Calculated properties

formula; space group; case; method; result; measured
Al2 Mg3 N4; No. 15; uniaxially strained by -1.2% along [100]; r²SCAN; "a 9.746 angstrom; lattice constant b 7.272 angstrom; c-axis length 5.441 angstrom; calculated density 3.150 g/cm^3; avg. NN distance rNN 1.973 angstrom; shortest Mg–X distance (X in the first shell) 2.153 angstrom"; unstrained Al2 Mg3 N4 (hexagonal): density 3.05 g/cm³
Co1 Fe2 Ni1; No. 123; +0.5% isotropic strain within the (001) plane; LDA; "a 2.426 angstrom; c-axis length 6.853 angstrom; calculated density 9.444 g/cm^3; avg. NN distance rNN 2.406 angstrom; shortest Co–X distance (X in the first shell) 2.400 angstrom; longest center-to-vertex distance in the Co coordination polyhedron 2.426 angstrom"; -
ordered Ga₀.₅Al₀.₅As; No. 156; -; r²SCAN; "a 4.000 angstrom; c-axis length 13.17 angstrom; calculated density 4.486 g/cm^3; avg. NN distance rNN 2.454 angstrom; shortest As–X distance (X in the first shell) 2.451 angstrom; longest center-to-vertex distance in the As coordination polyhedron 2.466 angstrom"; -
Be4 La2 O10 Sc1 Y1; No. 1; uniaxially strained by -1% along [001]; GGA-PBEsol; "a 5.131 angstrom; lattice constant b 5.187 angstrom; c-axis length 7.162 angstrom; calculated density 5.301 g/cm^3; avg. NN distance rNN 1.754 angstrom; shortest O–X distance (X in the first shell) 1.583 angstrom"; -